DFT results

| Crystal | Symmetry | System | Functional | Remark | Result |
|---|---|---|---|---|---|
| BN | F-43m | in tension along [100], other stresses relaxed | RPBE | past the first instability in r2SCAN | true stress at 42.5% elongation 172.3 GPa; true stress at 45% elongation 171.7 GPa; true stress at 47.5% elongation 170.0 GPa; true stress at 50% elongation 166.9 GPa |
| reaction FeI(CO)$_{4}$(g) + e⁻ → FeI(CO)$_{3}$⁺(g) + CO(g) + 2e⁻ | - | - | r2SCAN-D4//ωB97X-D3(BJ) | not checked against measurements; a ground state's spin is unsure | thermodynamic threshold (T = 0 K) 9.96 eV |
| CuAl$_{2}$ | I4/mcm, No. 140 | free-standing [110] nanowire (d = 1.48 nm), 102-atom Al$_{68}$Cu$_{34}$ repeat unit, axial transport at 300 K | r2SCAN | not checked against measurements; the k-mesh may miscount a channel | ballistic-limit conductance (chemical potential shift Δμ = -0.2 eV) 8.99 G₀; ballistic-limit conductance (chemical potential shift Δμ = -0.1 eV) 9.94 G₀; ballistic-limit conductance (chemical potential shift Δμ = +0.1 eV) 10.1 G₀; ballistic-limit conductance (chemical potential shift Δμ = +0.2 eV) 10.6 G₀ |
| Al3Sc | Pm-3m | stoichiometric crystal | r2SCAN + transition-state theory with r2SCAN vibrations | this method missed its lab check on diffusion in compounds; a lower path may exist | activation energy for net-transport (not tracer) diffusion of Sc at 300 °C 4.14 eV; log10 of the mass-transport (non-tracer) diffusion coefficient of Sc in cm²/s at 100 °C -55.2; log10 of the mass-transport (non-tracer) diffusion coefficient of Sc in cm²/s at 300 °C -35.7; log10 of the mass-transport (non-tracer) diffusion coefficient of Sc in cm²/s at 400 °C -30.2; pre-exponential term D$_{0}$ of Sc diffusion (net transport, not tracer) 6 cm²/s; activation volume describing the pressure dependence of the net-transport, non-tracer diffusivity of Sc 1.42 atomic volumes |